Computed values

Task: estimate the r2SCAN result for a threefold-coordinated N with a dangling bond (bonded to three Ga) near the Al2SiO5/GaN(0001) interface (1.1 Å into the GaN from interface 2, the N face, (000-1), of GaN against Al2SiO5, total charge 0, reaction: among the atoms of N• + H2, a step that breaks N-H and forms N-H) (remark: one path at one site in one model; a more direct path may be much lower; only H's modes are counted; not checked against measurements).
Answer: ZPE correction to the forward barrier (H) -0.013 eV, ZPE correction to the forward barrier (D) -0.009 eV, ΔZPE‡_rev (H) -0.013 eV, ZPE correction to the reverse activation energy (D) -0.009 eV, zero-point energy correction to the reaction energy, with hydrogen 0.000 eV and ΔZPE of reaction for D 0.000 eV

Q: What does r2SCAN give for missing O atom near the interface of amorphous HfO2 with amorphous In2O3 (0.6 Å into the amorphous In2O3 from interface 1, total charge 0, reaction: the O vacancy + H2 → 2 H on its cations) (remark: one path at one site in one model; only H's modes are counted; not checked against measurements)?
A: The ZPE correction to the forward barrier (H) is -0.148 eV, the ZPE correction to the forward barrier (D) is -0.105 eV, the ΔZPE‡_rev (H) is -0.070 eV, the ZPE correction to the reverse activation energy (D) is -0.049 eV, the zero-point energy correction to the reaction energy, with hydrogen is -0.078 eV and the ΔZPE of reaction for D is -0.055 eV.

Task: estimate the r2SCAN result for a Si dangling bond (backed by three Si, a centre of the Pb family) near the interface of Si(110) topped by SiO2 and then HfO2 (0.9 Å into the Si from interface 1, the upper (110) face of Si against SiO2, total charge 0, reaction: Si• + H2 → Si-H + H) (remark: one path at one site in one model; the released atom ends up bonded, not free; only H's modes are counted; the same calculation in HSE06 missed its lab check).
Answer: ZPE correction to the forward barrier (H) -0.150 eV, ZPE correction to the forward barrier (D) -0.106 eV, ΔZPE‡_rev (H) -0.180 eV, ZPE correction to the reverse activation energy (D) -0.127 eV, zero-point energy correction to the reaction energy, with hydrogen 0.030 eV and ΔZPE of reaction for D 0.021 eV

Q: What does r2SCAN give for a Si dangling bond (backed by three Si, a centre of the Pb family) near the interface of interface between Si2N2O and Si(001) (0.8 Å into the Si from interface 1, total charge 0, reaction: Si• + NH3 → Si-NH2 + H) (remark: one path at one site in one model; the released atom ends up bonded, not free; the bonds that change differ from those named; the products have a lower arrangement; the end differs between HSE06 and r2SCAN; only H's modes are counted; not checked against measurements)?
A: The ZPE correction to the forward barrier (H) is -0.213 eV, the ZPE correction to the forward barrier (D) is -0.150 eV, the ΔZPE‡_rev (H) is -0.123 eV, the ZPE correction to the reverse activation energy (D) is -0.087 eV, the zero-point energy correction to the reaction energy, with hydrogen is -0.090 eV and the ΔZPE of reaction for D is -0.064 eV.

Q: What does r2SCAN give for a germanium dangling bond back-bonded to three germanium atoms near the interface of Al2O3 with Ge(001) (0.7 Å into the Ge from interface 1, the upper (001) face of Ge against Al2O3, total charge 0, reaction: Ge• + H2O → Ge-OH + H) (remark: one path at one site in one model; the released atom ends up bonded, not free; the start is hardly a minimum; only H's modes are counted, with one too many at the saddle; not checked against measurements)?
A: The ZPE correction to the forward barrier (H) is -0.077 eV, the ZPE correction to the forward barrier (D) is -0.055 eV, the ΔZPE‡_rev (H) is -0.117 eV, the ZPE correction to the reverse activation energy (D) is -0.082 eV, the zero-point energy correction to the reaction energy, with hydrogen is 0.039 eV and the ΔZPE of reaction for D is 0.028 eV.

Task: estimate the r2SCAN result for a Ga dangling bond back-bonded to three N atoms near the interface of Si3N4 on the polar faces of GaN (0.6 Å into the GaN from interface 1, the Ga face, (0001), of GaN against Si3N4, total charge 0, reaction: Ga-H + H′2 → Ga-H′ + HH′) (remark: one path at one site in one model; the H2 is bound to the site; the end is hardly a minimum; only H's modes are counted, with one too many at the saddle; not checked against measurements).
Answer: ZPE correction to the forward barrier (H) 0.043 eV, ZPE correction to the forward barrier (D) 0.030 eV, ΔZPE‡_rev (H) -0.008 eV, ZPE correction to the reverse activation energy (D) -0.006 eV, zero-point energy correction to the reaction energy, with hydrogen 0.051 eV and ΔZPE of reaction for D 0.036 eV

Q: What does r2SCAN give for Si dangling bond back-bonded to two N and one O near the Si4O5N2/Si(001) interface (4.1 Å into the amorphous Si4O5N2 from interface 1, total charge 0, reaction: Si• + HF → Si-F + H) (remark: one path at one site in one model; only H's modes are counted; not checked against measurements)?
A: The ZPE correction to the forward barrier (H) is -0.170 eV, the ZPE correction to the forward barrier (D) is -0.120 eV, the ΔZPE‡_rev (H) is 0.078 eV, the ZPE correction to the reverse activation energy (D) is 0.055 eV, the zero-point energy correction to the reaction energy, with hydrogen is -0.248 eV and the ΔZPE of reaction for D is -0.175 eV.

Task: estimate the r2SCAN result for near-interfacial oxygen vacancy in the SiO2/Si(001) system (1.3 Å into the amorphous SiO2 from interface 1, total charge +1, reaction: Si-H-Si → Si-Si + H on a nearby anion) (remark: one path at one site in one model; the products have a lower arrangement; only H's modes are counted; not checked against measurements).
Answer: ZPE correction to the forward barrier (H) -0.079 eV, ZPE correction to the forward barrier (D) -0.056 eV, ΔZPE‡_rev (H) -0.158 eV, ZPE correction to the reverse activation energy (D) -0.112 eV, zero-point energy correction to the reaction energy, with hydrogen 0.080 eV and ΔZPE of reaction for D 0.056 eV

Q: What does r2SCAN give for missing O atom near the interface of amorphous SiO2 with amorphous InGaZnO4 (5.9 Å into the amorphous SiO2 from interface 2, total charge 0, reaction: Si-Si + H2 → Si-H + H-Si) (remark: one path at one site in one model; may include a change elsewhere in the stack; only H's modes are counted; not checked against measurements)?
A: The ZPE correction to the forward barrier (H) is 0.059 eV, the ZPE correction to the forward barrier (D) is 0.042 eV, the ΔZPE‡_rev (H) is -0.109 eV, the ZPE correction to the reverse activation energy (D) is -0.077 eV, the zero-point energy correction to the reaction energy, with hydrogen is 0.168 eV and the ΔZPE of reaction for D is 0.119 eV.

Task: estimate the r2SCAN result for an N dangling bond (backed by three Ga) near the interface of SiO2 on the polar faces of GaN (0.9 Å into the GaN from interface 2, the N face, (000-1), of GaN against SiO2, total charge 0, reaction: N• + H2 → N-H + H) (remark: one path at one site in one model; a higher saddle may be missing; only H's modes are counted; not checked against measurements).
Answer: ZPE correction to the forward barrier (H) 0.070 eV, ZPE correction to the forward barrier (D) 0.049 eV, ΔZPE‡_rev (H) 0.050 eV, ZPE correction to the reverse activation energy (D) 0.035 eV, zero-point energy correction to the reaction energy, with hydrogen 0.020 eV and ΔZPE of reaction for D 0.014 eV

Task: estimate the r2SCAN result for a threefold-coordinated C atom (Si_3≡C•) near the interface of SiO2 on polar 4H-SiC faces (0.8 Å into the 4H-SiC from interface 2, the C face, (000-1), of 4H-SiC against SiO2, total charge 0, reaction: C-H + HCl → C-Cl + H2) (remark: one path at one site in one model; only H's modes are counted, with one too many at the saddle; not checked against measurements).
Answer: ZPE correction to the forward barrier (H) -0.104 eV, ZPE correction to the forward barrier (D) -0.074 eV, ΔZPE‡_rev (H) 0.054 eV, ZPE correction to the reverse activation energy (D) 0.038 eV, zero-point energy correction to the reaction energy, with hydrogen -0.158 eV and ΔZPE of reaction for D -0.112 eV

Q: What does r2SCAN give for a silicon dangling bond back-bonded to three silicon atoms near the interface of HfO2 with Si(001) (0.7 Å into the Si from interface 2, the lower (001) face of Si against HfO2, total charge 0, reaction: Si• + NH3 → Si-NH2 + H) (remark: one path at one site in one model; the released atom ends up bonded, not free; more than one step, with one saddle converged; only H's modes are counted; not checked against measurements)?
A: The ZPE correction to the forward barrier (H) is -0.224 eV, the ZPE correction to the forward barrier (D) is -0.159 eV, the ΔZPE‡_rev (H) is -0.048 eV, the ZPE correction to the reverse activation energy (D) is -0.034 eV, the zero-point energy correction to the reaction energy, with hydrogen is -0.176 eV and the ΔZPE of reaction for D is -0.124 eV.

Q: What does r2SCAN give for a single O vacancy near where Al2O3 meets the Ga-terminated (001) face of GaAs (0.1 Å into the amorphous Al2O3 from interface 1, the upper cation-terminated (001) face of GaAs against Al2O3, total charge +1, reaction: H in the O vacancy → the vacancy + H on a nearby anion) (remark: one path at one site in one model; the products have a lower arrangement; only H's modes are counted; not checked against measurements)?
A: The ZPE correction to the forward barrier (H) is -0.053 eV, the ZPE correction to the forward barrier (D) is -0.037 eV, the ΔZPE‡_rev (H) is -0.170 eV, the ZPE correction to the reverse activation energy (D) is -0.120 eV, the zero-point energy correction to the reaction energy, with hydrogen is 0.117 eV and the ΔZPE of reaction for D is 0.083 eV.

Task: estimate the r2SCAN result for an ordinary near-interfacial Si–Si bond in a SiO2-on-Si0.75Ge0.25(001) stack (Si0.75Ge0.25 strained to a∥ = a_Si) (1.6 Å into the Si0.75Ge0.25 from interface 1, total charge 0, reaction: Si-Si + NH3 → Si-NH2 + H-Si) (remark: one path at one site in one model; the start differs between HSE06 and r2SCAN; only H's modes are counted; not checked against measurements).
Answer: ZPE correction to the forward barrier (H) -0.168 eV, ZPE correction to the forward barrier (D) -0.119 eV, ΔZPE‡_rev (H) -0.061 eV, ZPE correction to the reverse activation energy (D) -0.043 eV, zero-point energy correction to the reaction energy, with hydrogen -0.107 eV and ΔZPE of reaction for D -0.076 eV

Task: estimate the r2SCAN result for a Si dangling bond (backed by two Si and one Ge) near the interface of HfO2/SiO2 on Si0.75Ge0.25(001) strained to Si (0.4 Å into the Si0.75Ge0.25 from interface 1, the upper (001) face of Si0.75Ge0.25 against SiO2, total charge 0, reaction: Si• + H2 → Si-H + H) (remark: one path at one site in one model; the released atom ends up bonded, not free; a higher saddle may be missing; only H's modes are counted; the same calculation in HSE06 missed its lab check).
Answer: ZPE correction to the forward barrier (H) -0.181 eV, ZPE correction to the forward barrier (D) -0.128 eV, ΔZPE‡_rev (H) -0.174 eV, ZPE correction to the reverse activation energy (D) -0.123 eV, zero-point energy correction to the reaction energy, with hydrogen -0.007 eV and ΔZPE of reaction for D -0.005 eV

Q: What does r2SCAN give for AsGaIn≡As• near Al2O3 on As-terminated In0.5Ga0.5As(001) (1.4 Å into the In0.5Ga0.5As from interface 2, the lower As-terminated (001) face of In0.5Ga0.5As against Al2O3, total charge +1, reaction: As-H + H in a bond of the channel → bare As + H2) (remark: one path at one site in one model; the bonds that change differ from those named; more than one step, with one saddle converged; the reactants have a lower arrangement; the products have a lower arrangement; only H's modes are counted, with one too many at the saddle; not checked against measurements)?
A: The ZPE correction to the forward barrier (H) is -0.070 eV, the ZPE correction to the forward barrier (D) is -0.050 eV, the ΔZPE‡_rev (H) is -0.066 eV, the ZPE correction to the reverse activation energy (D) is -0.047 eV, the zero-point energy correction to the reaction energy, with hydrogen is -0.004 eV and the ΔZPE of reaction for D is -0.003 eV.